- amorphous ternary oxide containing gallium and zinc in a mole ratio of 1 to 1, O atom (bonded to 2 Ga and 2 Zn at 1.91 to 2.25 Å), defect-free, quenched sample 2: HSE06 on r2SCAN geometries (remark: such values missed their lab check; a learned potential made the glass) ¹⁷O QCC (C_Q) 2.50 MHz
- pair of neutral As and Pd atoms in vacuum, lowest electronic state found: scalar-relativistic r2SCAN E_HOMO at R = 0.3 Å -5.23 eV, E_HOMO at R = 0.35 Å -1.48 eV, E_HOMO at R = 0.4 Å -2.73 eV, E_HOMO at R = 0.45 Å -5.89 eV, E_HOMO at R = 0.5 Å -5.64 eV, E_HOMO at R = 0.6 Å -4.83 eV
- amorphous In-Ga-Zn oxide (In:Ga:Zn = 1:1:4), Zn atom (with a share of the trapped electrons; neighbours O at 1.98, 2.01 and 2.09 Å; nearest metal Zn at 2.57 Å; 4.43 Å from the defect) at interstitial H (charge -1; as a hydroxyl; nearest metals Zn at 2.5 Å, Zn at 2.5 Å, Zn at 2.5 Å, Zn at 2.6 Å and Zn at 3.1 Å): r2SCAN (remark: not checked against measurements; a learned potential made the glass; metals trap two of the electrons, and in HSE06 such forms are almost never as stable as charge +1; without the cell's charged background, about 0.2 eV higher per unit of positive charge; with the core hole its sign may differ) Zn 1s binding energy shift in the initial-state approximation, relative to the Zn mean in the pristine film 0.72 eV, change in the atom's initial-state Zn 1s binding energy on introducing the defect 0.52 eV
- zirconium diboride [No. 191]: RPBE on rescaled r2SCAN geometries heat of formation -0.99 eV atom⁻¹; vs experiment: formation enthalpy -322.59 kJ/mol (298 K)
- splitting of chemisorbed CH₂C into adsorbed CHC and a hydrogen adatom on Al-terminated Al₃Ta(110): harmonic transition-state theory on RPBE//rev-vdW-DF2 log10 of the forward rate coefficient in s⁻¹ at 200 °C 0.7, log10 of the forward rate coefficient in s⁻¹ at 300 °C 2.9, log10 of the forward rate coefficient in s⁻¹ at 400 °C 4.5, log10 of the reverse reaction rate per site in s⁻¹ at unit coverages and 300 °C 8.3
- pair of neutral Ga and Kr atoms in vacuum, lowest electronic state found, relative to the separate atoms: scalar-relativistic LDA (remark: not checked against measurements) V(r = 0.6 Å) 1009.7 eV, V(r = 0.7 Å) 566.1 eV, V(r = 0.8 Å) 326.0 eV, V(r = 0.9 Å) 198.7 eV, V(r = 1 Å) 127.0 eV, V(r = 1.1 Å) 83.69 eV
- CH3N(CH2)NH2 adsorbed on Mo(110): rev-vdW-DF2 Bader charge on the adsorbate (net) -0.44 e, work function shift on adsorption at 1 adsorbate per 1.12 nm² -1.22 eV, wavenumber of the stiffest harmonic adsorbate mode 3326 cm-1
- gas-phase dissociative ionization e⁻ + AlMe(acac) → AlMe + acac⁺ (rearranged) + 2 e⁻, acac: acetylacetonato: PBE0-D3(BJ)//ωB97X-D3(BJ) (remark: not checked against measurements) minimum energy thermochemically required for the reaction at 0 K 12.47 eV